First-principles data

[HSE06 hybrid DFT] InGaZnO4 (P2/m, #10), Al-vacancy pair (Al(Ga)–V(Zn)), Ga and Zn ordered in rows, charge -1, spin 1/2, about C1 symmetry, nucleus: Ga with 4 O at 1.83 to 1.89 Å, 2.39 Å from the atom with the most spin (remark: this charge is never the stable one; the isotropic part lacks core polarization): A_iso(⁶⁹Ga) = -55.4 MHz, Ga-69 dipolar hyperfine constant A_dip (A∥ = A_iso + 2A_dip) = 1.07 MHz
[HSE06 hybrid DFT] monoclinic Ga2O3, C interstitial defect (C(i)), charge +3, spin 1/2, about Cs symmetry, nucleus: Ga with 6 O at 1.92 to 2.10 Å, 4.59 Å from the atom with the most spin (remark: this charge is never the stable one; the isotropic part lacks core polarization): A_iso(⁶⁹Ga) = 20.8 MHz, Ga-69 dipolar hyperfine constant A_dip (A∥ = A_iso + 2A_dip) = 1.01 MHz
[DD-PBE0 on HSE06 geometries] wurtzite GaN (P63mc, #186), Al-vacancy pair (Al(Ga)–V(Ga)), charge -1, spin 1, about C1 symmetry, nucleus: Ga with 4 N at 1.92 to 1.96 Å, 1.92 Å from the atom with the most spin, the highest in isotropic coupling's size of 3 such (remark: the isotropic part lacks core polarization): A_iso(⁶⁹Ga) = -48.8 MHz, Ga-69 dipolar hyperfine constant A_dip (A∥ = A_iso + 2A_dip) = 0.45 MHz